Computed values

Calculations on a two-dimensional (2D) nanosheet of PbSnO2 (lead tin oxide) [P4/nmm] (3L) with r²SCAN+D3(BJ) yield a calculated energy band gap of 1.09 eV.